Computed values

Crystal & Symmetry & Case & observed & Functional & Remark & Formation energy [eV per atom] \\
\hline
Bi2S2Se & #166 & - & - & PET-OMat-S+D3(BJ) (machine-learned potential) & - & -0.42 \\
Hf3VMoC5 & #8 & - & - & PET-OMat-S (machine-learned potential) & - & -0.63 \\
Ag3InSb2 & Cmcm & - & - & r²SCAN & - & 0.06 \\
SnGe4Te5 & C2/m & - & - & GGA-PBEsol & - & -0.13 \\
Fe7Ni & #47 & - & - & r²SCAN & - & -0.04 \\
LiGaSe2 & I-42d & - & - & TM & doubtful: it includes the strain energy of another functional's geometry & -0.91 \\
HoNi3B2 & #191 & - & - & GGA-PBEsol & not the ground state & -0.48 \\
LiSc2BiO6 & #146 & R3 chemical order, 12% hetero-pairs & - & GGA-PBEsol & - & -2.35 \\
Ir4CuAl3 & #47 & - & - & vdW-DF-cx & - & -0.69 \\
Sr2IrO4 & #139 & - & - & DFT-LDA & doubtful & -2.34 \\
In2SnN & #194 & - & - & r²SCAN & - & 0.25 \\
Ni3Sn2In & #63 & - & - & BEEF-vdW & - & -0.16 \\
Ti2HfTaC2N2 & #12 & - & - & GGA-PBEsol & - & -1.33 \\
BeCdSnO4 & I-4 & - & - & r2SCAN+D3(BJ) & - & -1.90 \\
TiV2Ge2 & P4/mbm & - & - & GGA-PBEsol & - & -0.46 \\
CaZn2Ga & #166 & - & - & TM & - & -0.19 \\
FeSiO3 & Pmma & - & FeSiO3 (phase not stated): formation enthalpy -273.5 kcal/mol (291 K) & SOGGA & doubtful: it includes the strain energy of another functional's geometry & -1.89 \\
BaBiS3 & P-1 & - & - & r²SCAN & doubtful: it includes the strain energy of another functional's geometry & -1.06 \\
BaCaAl4Se4Te4 & #21 & - & - & AM05 & doubtful: it includes the strain energy of another functional's geometry & -0.98 \\
Y5Nb2O12 & #12 & - & - & GGA-PBEsol & - & -3.43 \\
MoTaSnS6 & Cm & - & - & r2SCAN+rVV10 & - & -0.87 \\
YAl6BN8 & P3m1 & - & - & HSE & - & -1.21 \\
Ba2Mg4AlSn3 & #115 & - & - & r²SCAN & - & -0.48 \\
Ru2As3N & #6 & - & - & DFT-LDA & - & -0.07 \\